Compound, Symmetry, System, Method, Remark, Result
BaSrRuO₄, I4mm, -, MACE-MPA-0 (machine-learned potential), -, formation energy from the elements -2.17 eV per atom
Ta₂NbC₃, P6̄2m, "(101̄1) surface, 7.5 Å slab", optB88-vdW, doubtful: it includes the strain energy of another functional's geometry, surface energy γ 2.41 J m-2
Ga₂SeS, -, atomically thin sheet, r²SCAN, -, ionization potential 6.18 eV
TiSiO4, Cmmm, "(010) surface, 12.7 Å film", PBE, -, computed energy band gap 1.16 eV
SnSSe, P3m1, "atomically thin sheet, 1-layer", LDA+SOC, doubtful: it includes the strain energy of another functional's geometry, formation energy from the elements -0.37 eV per atom
CoPt₂Al₂, Imm2, "(010) surface, 3.7 Å slab", PBE, -, work function φ 4.56 eV
Ti₃Se₄, P6₃/m, "(0001) surface, 8.9 Å slab", PET-OMat-S (machine-learned potential), -, surface energy γ 0.68 J m-2
Sc7InN8, C2/m, "Hf substituting for Sc (site 4 of 4), 1 in 21", PBE, -, cell parameter a 10.63 angstrom; lattice parameter b 3.213 angstrom; cell parameter along the c axis 11.12 angstrom; average of the 6 shortest interatomic distances from the doping site 2.225 angstrom; relative change in volume per atom 0.076 %
Mo₂SSe₃, P3m1, "antimony incorporated on the sulfur sublattice (site 2 of 2), 1 in every 6 substituted", SevenNet-l3i5+D3(BJ) (machine-learned potential), -, substitution energy 1.68 eV
TiNbC2, R-3m, "(10-10) surface, 3.6 Å film", PBE, -, work function φ 3.67 eV
Ta2S5, C2/m, "sheet, 2 layers", LDA, -, EA 5.97 eV
rhombohedral BiAlO3, R3c, "Hg substituting for Al, 1 in 8", PBE, doubtful: it includes the strain energy of another functional's geometry, substitution energy 9.21 eV